DFT results

[LAK on r²SCAN geometries] crystalline silicon (Fd-3m) doped to 1.5×10²¹ cm⁻³ with substitutional boron (3.12 atomic percent), periodic array of neutral dopants, at the undoped r2SCAN lattice, no spin-orbit coupling (remark: not checked against measurements): calculated E_g (undoped host) = 1.137 eV
[r²SCAN on HSE06 geometries] β-silicon nitride, nitrogen vacancy, charge 0, spin 1/2, on the N site with 3 Si at a mean 1.73 Å, about Cs symmetry, nucleus: N with 3 Si at 1.73 Å, 1.73 Å from the atom with the most spin (remark: in a test radical the isotropic part was over 25% off the all-electron value): ¹⁴N Fermi contact hyperfine constant = 30.6 MHz, axial part b of the ¹⁴N hyperfine interaction (A∥ = a_iso + 2b) = 3.59 MHz
[transition-state theory on optB88-vdW//r²SCAN+rVV10] a-SiO₂ slab with 4.1 surface OH per nm², reaction O-[C3H9Si]* + Ru(EtCp)2 → O-Ru(EtCp)* + [C3H9Si]EtCp (Ru(EtCp)2 = bis(ethylcyclopentadienyl)ruthenium) at a full inhibitor layer of (dimethylamino)trimethylsilane (bound by SiMe3(NMe2) + H* → SiC3H9* + C2H7N; 2.8 per nm²), 1.45 nm² cell, gas at 10 Pa (remark: not checked against measurements; from a constrained structure, not a true saddle; one patch of a glass that a learned potential made; the final products' energy is unknown; the slab has a lower form; with estimated vibrations): log10 of the net rate per site in s⁻¹ at 150 °C, ignoring competing reactions = -50.8, log10 of the net rate per site in s⁻¹ at 250 °C, ignoring competing reactions = -41.8, log10 of the net rate per site in s⁻¹ at 350 °C, ignoring competing reactions = -35.6
[ωB97M-V//ωB97X-D3(BJ)] gas-phase dissociation RhCp(C2H4)(CO)⁺ → RhCp(CO)⁺ + C2H4 (remark: not checked against measurements): dissociation energy D_0 = 1.60 eV
[DFT (r2SCAN)] monoclinic hafnium dioxide, substitutional phosphorus on the hafnium site, charge +1, C1 symmetry, local vibrational mode: the 2nd highest of 4 (remark: its lab check passed, but had no case like this): harmonic vibrational wavenumber = 1012 cm⁻¹
[r²SCAN+rVV10 with PBEsol's Born charges and ε∞] perovskite SrHfO₃:Mg (1 Mg_Sr per 8 f.u.), stress-free, space group Pm, pseudocubic axes a ≤ b ≤ c, single domain at 0 K and fixed strain (remark: this method missed its lab check): mean zero-frequency dielectric permittivity ε(0) = 25.2, total (electronic + ionic) dielectric constant along a = 25.4, static permittivity in the b direction = 25.2, static dielectric constant along c = 25.1
[r²SCAN ΔSCF on r²SCAN+rVV10 geometries] clean GaN(101̄0) surface, surface Ga atom (bonded to 3 N, and to O of the adsorbate; level with the adsorbate-free surface's top heavy atom) beside the adsorbed product of the step MoO2Cl2 → MoO2Cl* + Cl*, coverage 1.01 per nm² (remark: its lab check passed, but had no case like this; the product may have lower forms): Ga 2p3/2 binding energy shift relative to the substrate peak = 0.16 eV, initial-state contribution to the substrate-referenced gallium 2p3/2 binding-energy shift = -0.02 eV, final-state contribution to the Ga 2p3/2 core-level shift relative to the substrate peak = 0.18 eV
[PBEsol ΔSCF on r²SCAN+rVV10 geometries] clean W(110), C atom (in C4H4; bonded to H and C, and to 2 W of the surface) of reacted thiophene (split into C4H4 (on W) and S (on W)), coverage 0.88 per nm² (remark: its lab check passed, but had no case like this; other products may be lower): C 1s core-level binding energy relative to E_F (calibrated against one experimental peak) = 283.07 eV
[DFT (r2SCAN)] +2 charge state of the peroxide created when holes self-trap in amorphous InGaZnO₄ with its density lowered to 5.24 g/cm³, charge +2, as a peroxide ion, with O bonded to In at 2.30 Å, In at 2.59 Å, In at 2.64 Å, and O bonded to Zn at 2.03 Å, Ga at 2.19 Å, In at 2.29 Å (remark: a learned potential made the glass; the holes would rather be in the valence band): length of the O-O bond = 1.505 Å, harmonic wavenumber of the highest localised defect vibration (host immobilised) = 806 cm⁻¹, ⟨q_Bader⟩ of those O atoms = -0.73 e
[DD-PBE0 on HSE06 geometries] 4H-silicon carbide [P6₃mc], substitutional magnesium on the silicon site complexed with a silicon vacancy, 4H polytype, charge +1, spin 3/2, on the quasi-cubic site of Si and the quasi-cubic site of Si, about C1 symmetry, nucleus: Si with 4 C at 1.85 to 1.90 Å, 1.85 Å from the atom with the most spin (remark: a state with opposed spins is lower; the ground state is unsure): Voronoi spin population of the atom = 0.017 electrons
[rev-vdW-DF2] Si₂H₆(a) + Cl(a) → SiH₃SiH₂(a) + HCl(a) step on the Si termination of TiSi(210) (axis lengths b < c < a) (remark: the barrier may be too low, as DFT didn't follow the whole path; the barrier may be far too high, as the path may not begin at the reactant's lowest pose): Si-H bond length in the transition state (breaking bond) = 2.20 Å, hydrogen-chlorine distance in the activated complex (bond being formed) = 1.36 Å, absolute value of the transition-state imaginary frequency, frozen slab = 38 cm⁻¹, net Bader charge of the adsorbate at the transition state = -0.71 e, E_ZPE(TS) − E_ZPE(IS) = -0.08 eV
[LAK on r²SCAN geometries] a-GaZnO (Ga:Zn = 5:1), O atom (bonded to 3 Ga; 2.51 Å from the defect) at interstitial H (charge -1; as H on metal; nearest metals Ga at 1.7 Å, Ga at 2.0 Å, Ga at 2.2 Å, Ga at 2.7 Å and Ga at 2.9 Å) (remark: such values missed their lab check; a learned potential made the glass; usually not the lowest form at this charge): ¹⁷O QCC (C_Q) = 4.57 MHz
[r²SCAN+rVV10] a single Mo adatom on one layer of pseudomorphic Au on Ru(0001) (remark: the added element's arrangement is assumed): shortest interatomic distance to Au at the top of the lowest hopping barrier = 2.75 Å, transition-state height above the clean surface's topmost atom, for the lowest-barrier hop = 2.29 Å, q_Bader at the saddle point of the easiest hop = 0.61 e, magnitude of the adatom's Hirshfeld spin moment at the transition state of the lowest-barrier hop = 4.46 μ_B
[DFT (r2SCAN)] extra aluminum atom in amorphous SiOₓ where x = 1.75, Fermi level at mid-gap (remark: not checked against measurements; the glass is a bond-switching model): equilibrium charge state = 1 e
[DFT (r2SCAN)] O-site F dopant in amorphous InGaZnO (In/Ga/Zn = 2/3/1), mean over sites (remark: a learned potential made the glass; not checked against measurements): V_O filling energy per ½F₂ (charge 0 vacant, +1 occupied, ε_F at the CBM, negative if energy is released) = -4.54 eV, V_O filling energy per ½F₂ (charge +2 vacant, +1 occupied, ε_F at the CBM, negative if energy is released) = -4.46 eV
[DFT (r2SCAN)] O₂ interstitial in amorphous In-Zn oxide with a cation ratio of In:Zn = 1:1, at a site beside a void where it rests at charge 0 as a triplet O2 molecule, with O bonded to no metal, and O bonded to no metal, Fermi level at the conduction band minimum, against O2 gas (remark: a learned potential made the glass; not checked against measurements, and a related check on crystals missed; without dispersion; one site in one model): energy required to form the defect in charge state 0 = 0.47 eV, energy required to form the defect in charge state -1 = 0.21 eV
[ωB97M-V//r²SCAN+rVV10] NiCl₂(s) [R-3m], etch reaction NiCl2(s) + CH3OH(g) → NiCl(OCH3)(g) + HCl(g) (remark: only r2SCAN+rVV10 has a lab check's verdict): overall reaction energy, normalised to the number of atoms removed = 3.35 eV
[DFT (r2SCAN)] Ir on Zr's site in amorphous Cu50Zr50, mean over sites (remark: not checked against measurements; a learned potential made the glass; only 1 site gave a value): substitutional defect formation energy (bulk Ir and bulk Zr reservoirs) = -0.71 eV
[r²SCAN + T-matrix and Boltzmann transport] zinc-blende GaAs [F-43m], C on Ga's site, charge +1, no free-carrier scattering, 1e20 defects/cm³ (remark: this method missed its lab check on dopants that give free carriers; the defect's scattering is probably a little low): κ_lat at 300 K with the defect modeled as a pure force-constant perturbation = 31.5 W/(m K)
[r²SCAN molecular dynamics] Si0.5Ge0.5(100)-(2×1), with one H on each dimer atom, then modified (added HCl: 2.4 per nm²), recoil ejection of GeH2 from the surface, kick along the outward normal to the group GeH2 as a whole, which has 2 Ge-Ge bonds to the surface and whose Ge lies 3.11 Å below the highest atom, 1.22 nm² cell at 0 K, one trajectory after a recoil of 5.174 eV: GeH₂ displacement along the outward normal at t = 248.9 fs = 3.5 Å, GeH₂ displacement along the outward normal at t = 304.2 fs = 4.01 Å, GeH₂ displacement along the outward normal at t = 359.31 fs = 4.51 Å
[transition-state theory on r²SCAN+rVV10] organosilicate glass (SiCOH) with CH2 as a quarter of its bridges (modelled as Si32C16O48H32), reaction Si-C + H2 → Si-H + H-C of one molecule with one Si-C bond, at one 1.88 Å bond picked for a low transition state, with the attacked Si bonded to 1 O and 3 C, and the leaving C to 2 H and 2 Si at angles of 107°, 108° and 117° to the bond (remark: not checked against measurements; the glass is a bond-switching model; other bonds change too; no tunnelling or back reaction): log₁₀(k_0/s⁻¹) at 25 °C, with the zero-point term absorbed into the prefactor k_0 = 11.6, log10 of the rate constant in s⁻¹ from the pre-reaction complex at 400 °C = -7.9, log10 of the reaction rate per bond in s⁻¹ at 400 °C, in equilibrium with the gas at 1 bar = -13.5, log₁₀(k_0/s⁻¹) at 400 °C, with the zero-point term absorbed into the prefactor k_0 = 11.5, log10 of the rate constant in s⁻¹ from the pre-reaction complex at 900 °C = 0.2, log10 of the reaction rate per bond in s⁻¹ at 900 °C, in equilibrium with the gas at 1 bar = -5.1
[ωB97M-V//r²SCAN+rVV10] HNEt2 adsorbed on Si(100)-(2×1), with one OH and one H on each dimer, and every OH on the same side of the row, coverage 0.85 per nm², intact (remark: not checked against measurements): E_ads (negative for stable adsorption) = -0.89 eV
[ωB97M(2)//PBE0-D3(BJ)] gas-phase reaction Hf(OMe)3(OtBu) → Hf(OH)(OMe)3 + Me2C=CH2 (remark: not checked against measurements): enthalpy of activation at 298 K (one step) = 254.9 kJ/mol
[DFT-PBEsol] Ti-substituted HfO₂ (monoclinic, P21/c) with a Ti cation fraction of 6.25%, clamped to the polar phase's (001) plane at +3% biaxial strain, in its own lowest orientation, one quasi-random Hf30Ti2O64 cell (remark: not checked against measurements): shortest lattice parameter of the pseudocubic cell = 5.058 Å, intermediate pseudocubic lattice parameter = 5.148 Å, longest edge of the pseudocubic cell = 5.375 Å
[ωB97M-V//ωB97X-D3(BJ)] gaseous CuCp(NMe3), name: (cyclopentadienyl)(trimethylamine)copper (remark: the ion is at best metastable): Cu 4s AO contribution to the excess-electron MO (fragmented anion) = 89 %, fraction of the fragmented anion's excess-electron orbital lying outside the occupied free-atom shells = 7 %, root-mean-square radius of the orbital occupied by the excess electron in the dissociated anion = 2.2 Å
[LAK on r²SCAN geometries] a-InGaO (In:Ga = 3:1), Ga atom (bonded to 5 O; 2.84 Å from the defect) at interstitial H (charge +1; as a hydroxyl; nearest metals In at 2.5 Å, In at 2.7 Å, In at 2.7 Å, Ga at 2.8 Å and Ga at 2.9 Å) (remark: such values missed their lab check; a learned potential made the glass; includes a lasting rearrangement of the glass): C_Q (e²qQ/h) of ⁷¹Ga = 11.9 MHz
[PBE0-D3(BJ)//ωB97X-D3(BJ)] gas-phase reaction WCl5 + Si(OH)(OSiH3)3 → W(OH)Cl4 + SiCl(OSiH3)3, second reactant: a molecular model of a lone silanol; surface modeled: silica (remark: not checked against measurements; strong spin-orbit coupling is left out): 298 K activation enthalpy for the doublet channel measured from the separated-reactant asymptote = 21.2 kJ/mol
[detailed balance with unit sticking on rev-vdW-DF2] SiCl₃CH₃ adsorbate on NiSi₂(111), Si-terminated (remark: this method missed its lab check on binding energies): log10 k_des (s⁻¹) at 200 °C = 12.3, log10 k_des (s⁻¹) at 300 °C = 12.9, log10 k_des (s⁻¹) at 400 °C = 13.2
[transition-state theory on RPBE with r²SCAN+rVV10's prefactor] lone copper adatom at a B step on Cu(111) whose edge has germanium in every second site (remark: the same calculation in r2SCAN+rVV10 missed its lab check on barriers; the added element's arrangement is assumed; the prefactor is assumed, and may be tenfold off): exchange rate per path for step descent at 25 °C = 7.3e+10 s⁻¹
[r²SCAN+rVV10] clean Si(001)-2x1, As top layer, reaction 2 As (top layer) → As2(g) + a dimer vacancy (desorption of a group V dimer) at the two atoms of one dimer (bare As and bare As), 2.36 nm² cell (remark: not checked against measurements; for the first to leave a perfect terrace; its electronic state is in doubt): reaction energy with products at infinite separation = 6.53 eV
[RPBE//rev-vdW-DF2] layer of O adatoms on the (100) surface of TiN with mixed N-Ti termination, 1.07 nm² cell (remark: not checked against measurements; may be far too high, as forms that rebuild the surface were set aside): average formation energy per adsorbate at a coverage of 7.5 nm⁻², relative to gas-phase O₂ = -2.15 eV
[r²SCAN+rVV10] Pt(111)/w-Al₀.₆₇Sc₀.₃₃N(0001)/Pt(111) capacitor in short circuit, 8 cation planes thick, ordered alloy with zigzag chains of the rarer cation, fcc Pt strained to fit the film, abrupt single-domain model, with Al in place of all the outermost cations at its top interface, polarized toward the top interface (remark: not checked against measurements): film-center-to-bulk ratio of out-of-plane polarization = 100 %